Q: What does r²SCAN give for DyMoO4Br [P-1]?
A: The 11 component of the elastic stiffness tensor in Voigt notation is 81.0 GPa, the 12 component of the elastic stiffness tensor in Voigt notation is 2.0 GPa, the 13 component of the elastic stiffness tensor in Voigt notation is 32.8 GPa, the 22 component of the elastic stiffness tensor in Voigt notation is 120 GPa, the 23 component of the elastic stiffness tensor in Voigt notation is 17.1 GPa and the 33 component of the elastic stiffness tensor in Voigt notation is 117 GPa.

Q: What does r²SCAN give for Ru₆Sr₄O₁₈F [I23]?
A: The density of states at the Fermi energy is 0.26 per eV per atom.

Task: estimate the r²SCAN result for GaSrTlF₆ [P312].
Answer: formation energy -3.09 eV/atom

Q: What does r²SCAN give for BiCu₆Y₁₂ [Im-3]?
A: The 11 component of the elastic stiffness tensor in Voigt notation is 74.3 GPa, the 12 component of the elastic stiffness tensor in Voigt notation is 44.7 GPa and the 44 component of the elastic stiffness tensor in Voigt notation is 28.6 GPa.